First-principles data

monoclinic NiFeSe4 [P21/c] by r²SCAN => phonon free energy F_ph(50 K) 35 meV atom⁻¹, phonon free energy F_ph(100 K) 32 meV atom⁻¹, phonon free energy F_ph(200 K) 17 meV atom⁻¹, phonon free energy F_ph(298 K) -9 meV atom⁻¹, phonon free energy F_ph(600 K) -131 meV atom⁻¹, phonon free energy F_ph(1000 K) -351 meV atom⁻¹
CuInSnSe4 [I-4] by r2SCAN+rVV10 => phonon free energy F_ph(50 K) 24 meV atom⁻¹, phonon free energy F_ph(100 K) 18 meV atom⁻¹, phonon free energy F_ph(200 K) -6 meV atom⁻¹, phonon free energy F_ph(298 K) -43 meV atom⁻¹, phonon free energy F_ph(600 K) -197 meV atom⁻¹, phonon free energy F_ph(1000 K) -461 meV atom⁻¹
tetragonal La2Rh2In [P4/mbm] by r²SCAN => phonon free energy F_ph(50 K) 13 meV atom⁻¹, phonon free energy F_ph(100 K) 4 meV atom⁻¹, phonon free energy F_ph(200 K) -30 meV atom⁻¹, phonon free energy F_ph(298 K) -76 meV atom⁻¹, phonon free energy F_ph(600 K) -262 meV atom⁻¹, phonon free energy F_ph(1000 K) -569 meV atom⁻¹
monoclinic InIrO4 [P21/c] by r²SCAN => phonon free energy F_ph(50 K) 70 meV atom⁻¹, phonon free energy F_ph(100 K) 69 meV atom⁻¹, phonon free energy F_ph(200 K) 60 meV atom⁻¹, phonon free energy F_ph(298 K) 44 meV atom⁻¹, phonon free energy F_ph(600 K) -39 meV atom⁻¹, phonon free energy F_ph(1000 K) -205 meV atom⁻¹
tetragonal K4Re2OCl10 [I4/mmm] by r2SCAN+rVV10 => phonon free energy F_ph(50 K) 32 meV atom⁻¹, phonon free energy F_ph(100 K) 27 meV atom⁻¹, phonon free energy F_ph(200 K) 5 meV atom⁻¹, phonon free energy F_ph(298 K) -27 meV atom⁻¹, phonon free energy F_ph(600 K) -169 meV atom⁻¹, phonon free energy F_ph(1000 K) -416 meV atom⁻¹
orthorhombic Na3Ca2TaO6 [Fddd] by r²SCAN => phonon free energy F_ph(50 K) 58 meV atom⁻¹, phonon free energy F_ph(100 K) 57 meV atom⁻¹, phonon free energy F_ph(200 K) 48 meV atom⁻¹, phonon free energy F_ph(298 K) 31 meV atom⁻¹, phonon free energy F_ph(600 K) -59 meV atom⁻¹, phonon free energy F_ph(1000 K) -235 meV atom⁻¹
black elemental phosphorus by r2SCAN+rVV10 => phonon free energy F_ph(50 K) 54 meV atom⁻¹, phonon free energy F_ph(100 K) 52 meV atom⁻¹, phonon free energy F_ph(200 K) 41 meV atom⁻¹, phonon free energy F_ph(298 K) 22 meV atom⁻¹, phonon free energy F_ph(600 K) -76 meV atom⁻¹, phonon free energy F_ph(1000 K) -262 meV atom⁻¹
rhombohedral indium(II) telluride [R3m] by r2SCAN+rVV10 => phonon free energy F_ph(50 K) 18 meV atom⁻¹, phonon free energy F_ph(100 K) 10 meV atom⁻¹, phonon free energy F_ph(200 K) -21 meV atom⁻¹, phonon free energy F_ph(298 K) -63 meV atom⁻¹, phonon free energy F_ph(600 K) -237 meV atom⁻¹, phonon free energy F_ph(1000 K) -528 meV atom⁻¹